Simulation summary

Crystal; Space group; Case; Method; Total magnetic moment per atom [μB/atom]
ScMnCo2C; P4/mmm; -; DFT (LDA); 0.4
tetragonal Co₃ZrSc₂ (110); #123; film 8.8 angstroms in thickness; DFT-HSE06; 0.3
monoclinic VTeSe₄; #12; -; rVV10; 0.2
AgCuF3; Pnma; -; MGGAC; 0.2
Mn2FeGe; -; (110) film, about 8 Å thick, with Re for the outermost Mn; DFT-r2SCAN; 1.1
triclinic CuCd₂P₂O₈ (001); #2; film 13.0 angstroms in thickness; TM; 0.1
RuCoNi2; R-3m; (10-10) surface, 5.9 Å film; DFT-PBEsol; 0.8
LaCr2P2; I4/mmm; -; rev-vdW-DF2; 0.3